Crystal & Symmetry & Theory & Formation energy [eV per atom] \\
\hline
Mn3Ta2O8 & I41/a & HSEsol & -2.6 \\
cubic BSb & - & r2SCAN+D3 & 0.3 \\